{"formula": "wurtzite GaN", "case": "vacancy–iron defect pair (Va_N–Fe_Ga), Q = +1, S = 5/2, point group ~Cs", "xc": "DD-PBE0 on HSE06 geometries", "integrated spin density summed over all Fe sites [electrons]": 4.00, "integrated spin density summed over all Ga sites [electrons]": 0.25, "integrated spin density summed over all N sites [electrons]": 0.74}
{"formula": "diamond cubic Si", "case": "substitutional iron, Q = +1, S = 3/2, point group ~Cs", "xc": "r2SCAN on HSE06 geometries", "remark": "not fully relaxed; another electronic state than HSE06's; may be spin-contaminated; sensitive to the k-mesh", "integrated spin density summed over all Fe sites [electrons]": 3.17, "integrated spin density summed over all Si sites [electrons]": -0.17}